Simulation summary

Q: What does r²SCAN+rVV10 give for one N2 molecule in Si22C22O33H66 supercell representing low-k OSG (SiCOH) with one terminal methyl per Si (single-cell bottleneck, center-to-nearest-atom distance 1.55 Å in the pristine glass, closest approach 2.46 Å between N and H, evaluated at the transition state) (remark: the glass is a bond-switching model; what the saddle joins is unconfirmed; the top is approximate, as no saddle converged)?
A: The highest harmonic frequency from the guest-only partial Hessian is 2490 cm⁻¹, the harmonic wavenumber ν̃ of the 2nd highest guest mode in a rigid glass matrix is 170 cm⁻¹, the 3rd highest harmonic normal-mode frequency of the gas species with the glass network fixed is 140 cm⁻¹, the rigid-host harmonic frequency ω of guest mode 4 (in descending order of frequency) is 100 cm⁻¹ and the rigid-host harmonic frequency ω of guest mode 5 (in descending order of frequency) is 90 cm⁻¹.

Q: What does r²SCAN+rVV10 give for one Ar atom in borophosphosilicate glass with three B and two P to 14 Si (modelled as Si28B6P4O75) (at one cell's bottleneck, in a ring of 7 Si, 1 B, 3 P and 11 O atoms, centred 2.36 Å from the nearest atom of the undisturbed glass, closest contact Ar to O 2.69 Å, at the transition state) (remark: the glass is a bond-switching model)?
A: The highest harmonic frequency from the guest-only partial Hessian is 220 cm⁻¹ and the harmonic wavenumber ν̃ of the 2nd highest guest mode in a rigid glass matrix is 110 cm⁻¹.

Task: estimate the r²SCAN+rVV10 result for one NH3 molecule in organosilicate glass (SiCOH) with two methyl groups to three Si (modelled as Si27C18O45H54) (at one cell's bottleneck, centred 1.82 Å from the nearest atom of the undisturbed glass, closest contact H to H 2.22 Å, at the transition state) (remark: the glass is a bond-switching model).
Answer: highest harmonic frequency from the guest-only partial Hessian 3560 cm⁻¹, harmonic wavenumber ν̃ of the 2nd highest guest mode in a rigid glass matrix 3550 cm⁻¹, 3rd highest harmonic normal-mode frequency of the gas species with the glass network fixed 3440 cm⁻¹, rigid-host harmonic frequency ω of guest mode 4 (in descending order of frequency) 1660 cm⁻¹, rigid-host harmonic frequency ω of guest mode 5 (in descending order of frequency) 1640 cm⁻¹ and rigid-host harmonic frequency ω of guest mode 6 (in descending order of frequency) 1110 cm⁻¹

Task: estimate the r²SCAN+rVV10 result for one NH3 molecule in SiO2 glass of ordinary density modelled by the bond-switching method (transition-state structure in the ring of 7 Si and 7 O forming one cell's limiting constriction, whose centre lies 2.33 Å from the nearest atom of the undistorted network, shortest contact 1.99 Å from guest H to host O) (remark: the glass is a bond-switching model).
Answer: rigid-host harmonic frequency ω of guest mode 7 (in descending order of frequency) 490 cm⁻¹, rigid-host harmonic frequency ω of guest mode 8 (in descending order of frequency) 360 cm⁻¹, rigid-host harmonic frequency ω of guest mode 9 (in descending order of frequency) 290 cm⁻¹, rigid-host harmonic frequency ω of guest mode 10 (in descending order of frequency) 280 cm⁻¹ and rigid-host harmonic frequency ω of guest mode 11 (in descending order of frequency) 200 cm⁻¹